unsupported 8-cation-layer HfO2 (111) slab cleaved from the monoclinic P21/c phase, surface loading of 4 H2O for every 49 Å² of each face by r2SCAN+rVV10 (remark: not checked against measurements) => mean effective coordination number CN_eff for cation plane 1 from the top surface and its counterpart from the bottom surface 6.7, mean effective coordination number CN_eff for cation plane 2 from the top surface and its counterpart from the bottom surface 6.7, mean effective coordination number CN_eff for cation plane 3 from the top surface and its counterpart from the bottom surface 6.8, mean effective coordination number CN_eff for cation plane 4 from the top surface and its counterpart from the bottom surface 6.7
unsupported 5-cation-layer ZrO2 (-111) slab cleaved from the monoclinic P21/c phase, surface peroxide formed by adding 1 O to each face of the 44 Å² cell by r2SCAN+rVV10 (remark: not checked against measurements) => mean effective coordination number CN_eff for cation plane 1 from the top surface and its counterpart from the bottom surface 6.2, mean effective coordination number CN_eff for cation plane 2 from the top surface and its counterpart from the bottom surface 6.8, mean effective coordination number CN_eff for cation plane 3 from the top surface and its counterpart from the bottom surface 6.7
Pca2_1 Hf0.5Zr0.5O2 (011) slab in vacuum (6 cation layers), polar axis: c, ordering: alternate Hf and Zr planes, adsorbates: none by r2SCAN+rVV10 (remark: not checked against measurements; it may have no barrier to the lower form; only metastable) => ECN of cation layer 1 from the P+ surface 5.1, ECN of cation layer 2 from the P+ surface 6.3, ECN of cation layer 3 from the P+ surface 6.6, ECN of cation layer 4 from the P+ surface 6.6, ECN of cation layer 5 from the P+ surface 6.3, ECN of cation layer 6 from the P+ surface 5.2
a free-standing (110) film of 4 cation layers cut from rutile (P42/mnm) GeO2, 2×1 cell, with 2 × (O replaced by 2 F) on each face per 36 Å² cell by r2SCAN+rVV10 (remark: not checked against measurements) => mean effective coordination number CN_eff for cation plane 1 from the top surface and its counterpart from the bottom surface 5.8, mean effective coordination number CN_eff for cation plane 2 from the top surface and its counterpart from the bottom surface 6.0